DFT results

We ran rMS-RPBEl on CdHg$_2$ZnTe$_3$S [Cm, no. 8] (remark: doubtful: it includes the strain energy of another functional's geometry) and found that its enthalpy of mixing ΔH$_{mix}$ from the Cm end members CdHg$_2$ZnTe$_4$ and CdHg$_2$ZnS$_4$ is 27.19 meV/atom.